Simulation summary

## α-cristobalite SiO2(101) slab terminated by 4.9 single Si–OH groups per nm² of surface, etch step (*O)3SiH + HF(g) → (*O)2SiHF + *OH (HF breaking the Si-O back bond), 1.63 nm² slab model
r²SCAN+rVV10 results
HOMO level of the slab before the etch step (E_vac = 0): -8.08 eV
LUMO level of the slab before the etch step (E_vac = 0): -1.38 eV
Δμz per cell (TS − initial surface, z pointing out of the surface): -0.12 e Å

## silicon (100) surface in the 2×1 reconstruction with one iodine atom at each end of every dimer, etch step (*Si)2(*SiI)SiI + I2(g) → (*Si)(*SiI)SiI2 + *SiI (I2 breaking the Si-Si back bond), 1.18 nm² slab model
r²SCAN+rVV10 results
remark: includes the strain of a crowded layer; its k-points omit Γ, so the gap may be too wide
HOMO level of the slab before the etch step (E_vac = 0): -5.53 eV
LUMO level of the slab before the etch step (E_vac = 0): -4.13 eV